[WC] PbCuHf (Pnma): density of states within about 0.4 eV of the Fermi energy = 0.536 states/eV per atom
[DFT-HSE06] LiBSe2 (I-42d), uniaxially strained by -1.5% along [001], zero transverse strain: average distance from each atom to its closest neighbor = 2.176 angstrom, smallest first-neighbour distance of lithium = 2.523 angstrom, maximum first-shell bond length around lithium = 2.523 angstrom
[DFT-PBEsol] NaB6C (Amm2): computed energy band gap = 1.49 eV
[DFT-r2SCAN] GaFeMnMo (F-43m): E_f = 0.10 eV/atom
[DFT-HSE06] P3Cl14Br (I4/m), -2% uniaxial strain parallel to [110] (remark: doubtful): orientationally averaged effective hole mass (harmonic average) = 5.596 mₑ
[DFT-r2SCAN] Hg2BeMgTe4 (P3m1): orientationally averaged effective hole mass (harmonic average) = 0.181 mₑ, modulus of rigidity (Hill average) = 15.16 GPa, VRH Young's modulus = 40.61 GPa, C11 = 59.83 GPa, C12 = 32.86 GPa
[DFT-PBEsol] GaTi2N MAX phase: volume = 12.7 Å^3/atom
[DFT-r2SCAN] Al3Ni2Co (P4/mmm), cell parameters taken from CoNi2Ga3: density of states within about 0.2 eV of the Fermi energy = 0.409 states/eV per atom, modulus of rigidity (Hill average) = 95.50 GPa, VRH Young's modulus = 241.1 GPa, C12 = 103.4 GPa, C13 = 137.4 GPa, C44 = 133.9 GPa